formula, symmetry, case, theory, remark, result
tetragonal Ti3Au5, #123, -, PET-OMat-S (machine-learned potential), -, atomic volume 17.2 A^3/atom
tetragonal ordered CoGa0.8Al0.2, #123, +0.75% uniaxial strain along [110], PBEsol, "doubtful: the average over energy may be far from the value at the Fermi level itself, and can even change the other way", electronic DOS in a window of about ±0.2 eV centered on the Fermi energy 0.620 states/eV per atom
Fe2ZnSi, P4/mmm, +4.5% uniaxial strain along [001], TPSS, -, net magnetic moment μ 0.49 Bohr magnetons per atom
rhombohedral GdCuAl4Ge2, #166, -, PBEsol, -, atomic volume 18.6 A^3/atom
orthorhombic V5Pb, #65, -, PET-MAD-S 1.6 (machine-learned potential), -, bulk modulus 159 GPa
triclinic KAuSe2O8, #2, -, HSE06+BSE, -, Eb (lowest direct exciton) 2.670 eV; energy of the lowest optically active exciton 2.679 eV; strong-absorption onset (α = 10 μm⁻¹) 2.574 eV
tetragonal Lu2Ge2O7, #96, -, r2SCAN, -, heat of formation -2.82 eV atom⁻¹
TiMo3Se5Te3, Cm, "+2.25% biaxial strain in the (100) plane, other dimensions held", r²SCAN+D3(BJ), -, calculated band gap 0.00 eV
tetragonal KMnAs, #129, -, r²SCAN+D3(BJ), not the ground state, calculated band gap 0.00 eV
In7GaTe3Se5, P3m1, +1.5% biaxial strain in the (0001) plane, HSE06+D3, -, calculated band gap 0.50 eV
monoclinic TaNb3Pt2Si4, #8, -, r²SCAN+rVV10, -, electronic DOS in a window of about ±0.2 eV centered on the Fermi energy 0.322 states/eV per atom
C6H13ClN2, Cmc21, at 3 GPa, TASK, -, calculated smallest valence-to-conduction band gap at the same k-point 6.455 eV